Calculated properties

* Si(100)-(2×1)-H phase with all dimers doubly occupied as H–Si–Si–H, gain peak (mostly the antisymmetric deformation of CH3 bonded to Al) in the infrared difference spectrum (after less before, reacting groups only, field normal to the surface, 20 cm-1 line width) of the step Si-H* + AlMe3 → Si-AlMe2* + CH4, in-plane cell area of 1.2 nm²: r2SCAN+rVV10 (remark: not checked against measurements; the product may have lower forms) integrated absorption intensity A gained per cell, as for one IR line of equal height 3.6 km/mol
* Q³ α-cristobalite SiO<sub>2</sub>(101) surface (4.9 SiOH nm⁻²), gain peak (mostly the O-H stretch of hydrogen-bonded OH bonded to Si) in the infrared difference spectrum (after less before, reacting groups only, field normal to the surface, 20 cm-1 line width) of the step O-Ru(C5H5)(CO)2* + H2O → O-Ru(OH)(CO)2* + CpH (earlier: RuCpEt(CO)2 binds at O-H and loses Et as C2H6), in-plane cell area of 1.6 nm²: r2SCAN+rVV10 (remark: not checked against measurements; the product may have lower forms) integrated absorption intensity A gained per cell, as for one IR line of equal height 540 km/mol